HSE06 predicts that the (10-10) surface of HgZnSe2 (space group P63mc) (7.2 Å film) has a calculated direct band gap of 1.521 eV.
r²SCAN gives a neutral Mo vacancy defect (site 2 of 2) in Mo2N3Ru (space group #9) (36-atom cell, from the pure elements) an E_form of 1.02 eV.